HfZr2TaSe8 (space group P2/m), neutral V_Se center (site 2 of 4), pure-element reservoirs, 24-atom supercell | rVV10 | formation energy 3.55 eV
La2NiPtO6 (space group C2/m), neutral Pt-on-La antisite, 30-atom cell, from the pure elements | GGA-PBEsol (remark: not the ground state; doubtful) | formation energy 9.50 eV